orthorhombic Zn(OH)F (Pnma) by the study of doping limits (r2SCAN+rVV10, against HSE06's band edges) => p-type doping limit above the valence-band top 1.33 eV
2H delafossite CuAlO₂ by the study of doping limits (r2SCAN, against HSE06's band edges) => p-type doping limit above the valence-band top -1.49 eV, n-type doping limit below the conduction-band bottom 1.28 eV
β-SiC by the study of doping limits (r2SCAN, against HSE06's band edges) => p-type doping limit above the valence-band top -0.60 eV, n-type doping limit below the conduction-band bottom -2.34 eV, lower doping limit -2.34 eV
monoclinic ordered Na₀.₅Li₀.₅Hg₀.₅Zn₀.₅GaS₃ (C2) by the study of doping limits (r2SCAN, against HSE06's band edges) => p-type doping limit above the valence-band top 1.42 eV, n-type doping limit below the conduction-band bottom 0.69 eV, lower doping limit 0.69 eV
tetragonal SrTiO3 (I4/mcm) by the study of doping limits (r2SCAN, against HSE06's band edges) => p-type doping limit above the valence-band top 1.11 eV, n-type doping limit below the conduction-band bottom -1.24 eV
Mg2NCl (R-3m) by the study of doping limits (r2SCAN, against HSE06's band edges) => p-type doping limit above the valence-band top 1.01 eV, n-type doping limit below the conduction-band bottom 0.16 eV
tetragonal LiBeP (P4/nmm) by the study of doping limits (r2SCAN+rVV10, against HSE06's band edges) => p-type doping limit above the valence-band top -0.73 eV, n-type doping limit below the conduction-band bottom 0.32 eV
tetragonal Cd₃TeSe₂ (I-4m2) by the study of doping limits (r2SCAN+rVV10, against HSE06's band edges) => p-type doping limit above the valence-band top -0.16 eV, n-type doping limit below the conduction-band bottom -0.69 eV